Simulation summary

crystal & case & functional & remark & binding energy (positive if bound) relative to 2 separate atoms of interstitial F 8.6 Å into the Si0.25Ge0.75 (Fermi level at the VBM of Si0.25Ge0.75) [eV] & binding energy (positive if bound) relative to 2 separate atoms of interstitial F 8.6 Å into the Si0.25Ge0.75 (Fermi level at mid-gap of Si0.25Ge0.75) [eV] & binding energy (positive if bound) relative to 2 separate atoms of interstitial F 8.6 Å into the Si0.25Ge0.75 (Fermi level at the CBM of Si0.25Ge0.75) [eV] \\
\hline
O vacancy with added 2 F near the interface of SiO2 on relaxed Si0.25Ge0.75(001) & 0.0 Å into the a-SiO2 from interface 1 & DFT (r2SCAN) & one site in one model; not checked against measurements & 4.62 & 4.14 & 3.66 \\